DFT results

With PBEsol, we obtain for Ru on Ni's site next to a vacancy of Ni in MnP-type NiSi (Pnma) (in the lowest form on its migration path) (remark: a rival form or path lies close; not checked against measurements) a V$_{rel}$ of 1.0 Å³.
With r²SCAN, we obtain for a manganese substitutional (Mn$_{\mathrm{Al}}$) in aluminum (Fm$\bar{3}$m) an Ω$_{rel}$ (supercell size: 216 sites) of -4.4 Å³, a minimum interatomic distance between the defect atom and Al of 2.78 Å and a Mn defect site moment along the supercell's total magnetic moment of 3.23 Bohr magnetons.